Calculated properties

melt-quenched amorphous Si40B8C52 (at.%, mass density 2.400 g cm⁻³); r²SCAN with HSE06's shift (remark: a learned potential made the glass; this method failed a lab check: refractive index); index of refraction at 633 nm 2.778
melt-quenched amorphous (In2O3)0.537(SnO2)0.374(Al2O3)0.089; r²SCAN with HSE06's shift (remark: a learned potential made the glass); index of refraction at 633 nm 2.062
melt-quenched amorphous (In2O3)0.818(ZnO)0.182; r²SCAN with HSE06's shift (remark: a learned potential made the glass); index of refraction at 633 nm 2.132
melt-quenched amorphous (SnO2)0.726(Ga2O3)0.159(In2O3)0.115; r²SCAN with HSE06's shift (remark: a learned potential made the glass); index of refraction at 633 nm 2.042
melt-quenched amorphous Si49C40H11 (mass density 2.428 g cm⁻³); r²SCAN with HSE06's shift (remark: a learned potential made the glass; this method failed a lab check: refractive index); index of refraction at 633 nm 2.874
melt-quenched amorphous (In2O3)0.538(Ga2O3)0.171(SnO2)0.291; r²SCAN with HSE06's shift (remark: a learned potential made the glass); index of refraction at 633 nm 2.088
melt-quenched amorphous (In2O3)0.331(SnO2)0.621(Ga2O3)0.048; r²SCAN with HSE06's shift (remark: a learned potential made the glass); index of refraction at 633 nm 2.107
melt-quenched amorphous (SnO2)0.639(ZnO)0.314(In2O3)0.047; r²SCAN with HSE06's shift (remark: a learned potential made the glass); index of refraction at 633 nm 2.075
melt-quenched amorphous (In2O3)0.19(SnO2)0.333(ZnO)0.238(ZrO2)0.238; r²SCAN with HSE06's shift (remark: a learned potential made the glass); index of refraction at 633 nm 2.088
melt-quenched amorphous (ZnO)0.75(WO3)0.14(SiO2)0.11; r²SCAN with HSE06's shift (remark: a learned potential made the glass); index of refraction at 633 nm 1.933
melt-quenched amorphous (In2O3)0.31(SnO2)0.366(ZnO)0.225(Al2O3)0.099; r²SCAN with HSE06's shift (remark: a learned potential made the glass); index of refraction at 633 nm 2.022
melt-quenched amorphous (ZnO)0.571(In2O3)0.257(Al2O3)0.171; r²SCAN with HSE06's shift (remark: a learned potential made the glass); index of refraction at 633 nm 1.965